An In atom (neighbours O at 2.09, 2.19, 2.21, 2.32, 2.34 and 2.37 Å; nearest metal Ga at 3.02 Å; 4.75 Å from the defect) at an O vacancy holding one H (charge 0; as H on metal; the missing O was bonded to 2 In, 1 Ga and 1 Zn; nearest metals In at 1.9 Å, In at 2.5 Å, Zn at 2.6 Å, Ga at 2.9 Å and Zn at 3.4 Å) in low-density amorphous InGaZnO4 (4.75 g/cm³) was studied in HSE06 on r2SCAN geometries (remark: not checked against measurements; a learned potential made the glass; it may ionize in a larger cell; this method's Ga and In couplings were 30 to 70% too small in two measured radicals; the isotropic part lacks core polarization; this form is never the stable one in HSE06), where its isotropic hyperfine constant A_iso of ¹¹⁵In equals 217 MHz, its principal value of A(¹¹⁵In) with the smallest magnitude equals 215 MHz, its ¹¹⁵In hyperfine interaction along the principal axis of second-strongest coupling equals 215 MHz and its principal value of A(¹¹⁵In) with the largest magnitude equals 220 MHz.